First-principles data

Task: estimate the r2SCAN result for Dy31SbO48 in R3.
Answer: bulk modulus 152 GPa

Task: estimate the r2SCAN result for LiHg₂ in P6/mmm.
Answer: bulk modulus 41 GPa

Task: estimate the r²SCAN+rVV10 result for BaLu₂Hf₄S₁₂ in C2/m.
Answer: bulk modulus 40 GPa

Q: What does r²SCAN+D4 give for La₅Pt₂Bi₃Sb₂ in P3̄m1?
A: The bulk modulus is 72 GPa.

Task: estimate the r2SCAN result for Be₂TeO₅ in C2/c.
Answer: bulk modulus 125 GPa

Task: estimate the r²SCAN+rVV10 result for Hg6SiAs2S2F6 in P3m1.
Answer: bulk modulus 23 GPa

Q: What does r2SCAN give for KBa₂VO₅ in I4/mcm?
A: The bulk modulus is 59 GPa.

Task: estimate the r2SCAN result for HgZn3Te4 in P-43m.
Answer: bulk modulus 47 GPa

Q: What does r2SCAN give for Y₁₂Co₃₅GaB₂₄ in Cmmm?
A: The bulk modulus is 203 GPa.

Q: What does r²SCAN+rVV10 give for Sr₂Ni₂Zn in P3̄m1?
A: The bulk modulus is 36 GPa.

Task: estimate the LDA result for In₂Ti₄N₃ in R3̄m.
Answer: bulk modulus 180 GPa

Measurements on Ca3Cr2Si3O12 (Ia-3d) find a bulk modulus of 165.2 GPa (uvarovite).
Q: What does r²SCAN+U give for Ca3Cr2Si3O12 in Ia-3d?
A: The bulk modulus is 161 GPa.

Task: estimate the r²SCAN+rVV10 result for Y6Al2N in Fm-3m.
Answer: bulk modulus 66 GPa

Q: What does PBEsol give for TaW₃ in C2/m?
A: The bulk modulus is 294 GPa.

Task: estimate the r²SCAN+rVV10 result for KHf₃O₂N₂ in R3̄m.
Answer: bulk modulus 174 GPa

Q: What does r²SCAN+rVV10 give for ordered Cd₀.₂₅Zn₀.₇₅Te in P4̄3m?
A: The bulk modulus is 49 GPa.